Computed values

Task: estimate the r²SCAN result for Ba2Ni (Pa-3).
Answer: density 4.80 g/cm³, cohesive energy per atom 2.77 eV atom⁻¹ and DOS at the Fermi level 0.51 per eV per atom